Cr1 Ga1 O6 Y2 [P2$_{1}$/c, No. 14] was studied in r2SCAN, where its bulk modulus B$_{0}$ equals 205 GPa. Li1 Nd2 Si2 [P4/mbm, No. 127] was studied in r2SCAN, where its bulk modulus B$_{0}$ equals 64 GPa. Fe6 O15 Ti4 [P-1, No. 2] was studied in r²SCAN+U, where its bulk modulus B$_{0}$ equals 191 GPa. Fe1 Ru1 [Pm-3m, No. 221] was studied in r2SCAN, where its bulk modulus B$_{0}$ equals 231 GPa. Au1 N4 Ti5 [R-3m, No. 166] was studied in r2SCAN, where its bulk modulus B$_{0}$ equals 239 GPa. As1 Mn1 Ti1 [P-62m, No. 189] was studied in r²SCAN+rVV10, where its bulk modulus B$_{0}$ equals 124 GPa. uzonite (tetraarsenic pentasulfide) was studied in r²SCAN+D4, where its bulk modulus B$_{0}$ equals 13 GPa. As1 B1 Si2 [I-42d, No. 122] was studied in r2SCAN, where its bulk modulus B$_{0}$ equals 113 GPa.